a slab model of the orthorhombic Pca21 HfO$_{2}$ (001) surface (free-standing, 2 cation layers) (polar axis: c, cell area: 26 Å², adsorbed H$_{2}$O: 2 per face, H⁺ moved from positive to negative face: 1) was studied in r²SCAN+rVV10 (remark: not checked against measurements), where its mean bond length of H2O bound to 1 cation (at the polarization's negative face) equals 2.27 Å and its mean Bader charge of H2O bound to 1 cation (at the polarization's negative face) equals 0.00 e.

Within LAK on r²SCAN geometries, an O atom (bonded to 3 In; 3.21 Å from the defect) at interstitial H (charge -1; as H on metal; nearest metals In at 1.7 Å, In at 2.1 Å, In at 3.1 Å, In at 3.5 Å and Ga at 4.0 Å) in amorphous In-Ga-Zn oxide (In:Ga:Zn = 3:1:1) (remark: such values missed their lab check; a learned potential made the glass; usually not the lowest form at this charge; includes a lasting rearrangement of the glass) is found to have a quadrupole coupling C_Q of ¹⁷O of 4.78 MHz.

Within PBE0-D3(BJ)/SMD//B3LYP-D4 with no outer waters, the binding of C$_{2}$H$_{2}$O$_{4}$ to [VO(OH)$_{3}$] in water to give [VO(C$_{2}$O$_{4}$)(OH)(H$_{2}$O)$_{2}$] (ligand, in any protonation state: oxalate) (remark: not checked against measurements, and ωB97M-V/SMD's mean absolute error on binding constants is 8.1 log units) is found to have a log10 of the equilibrium constant at 25 °C of -1.0.

Within rev-vdW-DF2//r²SCAN+rVV10, the reaction Cl* + H* → HCl(g) (recombinative desorption) at the two atoms of one dimer (Si-Cl and Si-H) on H-precovered Si(001)-(2×1), reaction site excepted, with one Ge atom as the nearest non-bonded top-layer neighbour of like type (periodic surface cell, 2.36 nm²) (remark: r2SCAN+rVV10 missed its lab check on barriers; a lower path may exist; no saddle was found) is found to have an activation barrier of 2.82 eV.

The molybdenum interstitial in B20 ruthenium monosilicide was studied in r²SCAN with HSE06 band edges + a hydrogenic model with r²SCAN's band mass (remark: an unsure finite-size correction; a lower state may be missing; spin-orbit coupling matters here, and is left out; less sure for a partly filled d or f shell; a level near a band edge may be too shallow; this method missed its lab check), where its transition level above valence band (+2/+1) equals 0.70 eV, its transition level below conduction band (+2/+1) equals 0.05 eV, its transition level above valence band (+1/0) equals 0.73 eV and its transition level below conduction band (+1/0) equals 0.01 eV.

Within rev-vdW-DF2//r²SCAN+rVV10, the reaction N-H* + Ru(chd)(CO)3 → N-Ru(CO)3(chd·H)* (with further changes of bonds; Ru(chd)(CO)3 = tricarbonyl(1,3-cyclohexadiene)ruthenium) on AlN(0001) with a mixed 3:1 NH$_{2}$:NH$_{3}$ termination, one group on every top Al atom (simulation cell cross-section 1.00 nm²) (remark: not checked against measurements; includes a surface proton's move; other bonds change too; the polar slab has an unscreened field) is found to have a reaction energy (from the separated reactants to the adsorbed products) of 1.50 eV.

Within r²SCAN+rVV10, O2 adsorbed on dried amorphous SiO2, with strained, exposed Si and 1.4 free OH per nm² (coverage 0.69 per nm², intact) (remark: one small patch, and a learned potential made the glass; the surface is metastable, as it has a lower form) is found to have a deformation energy of the surface of 0.00 eV, a deformation energy of the adsorbate of 0.00 eV, an interaction energy of the deformed adsorbate and surface of -0.22 eV, a nonlocal dispersion term of the adsorption energy of -0.16 eV, a zero-point energy change on adsorption of 0.02 eV and a highest harmonic wavenumber of the adsorbate of 1617 cm-1.

Within RPBE//r²SCAN+rVV10, the reaction GeH4(g) + Cl* → H* + GeH3Cl(g) (exchange with a surface group; the two bonds swap partners) at a surface Si atom on Si(001)-(2×1)-Cl surface with the in-plane lattice strained −1.5% from its unstrained value (periodic surface cell, 2.29 nm²) (remark: not checked against measurements) is found to have an adsorption energy before reaction (negative if bound) of 0.08 eV, a reaction energy (from the separated reactants to the separated products) of 0.00 eV and a reaction energy (from the separated reactants to the adsorbed products, before desorption) of 1.14 eV.